amorphous ternary oxide containing indium and gallium in a mole ratio of 1 to 5, Ga atom (bonded to 4 O at 1.79 to 1.93 Å), quenched sample no. 5, free of defects; HSE06 on r²SCAN geometries (remark: such values missed their lab check; a learned potential made the glass); quadrupole coupling C_Q of ⁷¹Ga: -28.4 MHz
amorphous Ga-Zn oxide (Ga:Zn = 5:1), Ga atom (bonded to 5 O; 3.70 Å from the defect) at an O vacancy (charge 0; the missing O was bonded to 2 Ga and 1 Zn; nearest metals Ga at 1.6 Å, Ga at 1.6 Å, Zn at 2.3 Å, Ga at 2.9 Å and Ga at 3.2 Å); LAK on r²SCAN geometries (remark: such values missed their lab check; a learned potential made the glass); quadrupole coupling C_Q of ⁷¹Ga: 8.6 MHz